First-principles data

| Crystal | Case | Theory | Distance between the Co and O atoms of the bond being broken [Å] | Mayer bond order for the Co-O bond being cleaved | Distance between the H and Si atoms of the bond being broken [Å] | Mayer bond order for the H-Si bond being cleaved | Length of the forming Co–Si bond [Å] | Mayer bond order between the bond-forming Co and Si atoms |
|---|---|---|---|---|---|---|---|---|
| transition state of the gas-phase silylation Co(acac)2 + SiHCl3 → Co(SiCl3)(acac) + Hacac | quartet path; Hacac: acetylacetone (enol), acac: acetylacetonate | ωB97X-D3(BJ) | 1.96 | 0.65 | 1.82 | 0.42 | 2.55 | 0.48 |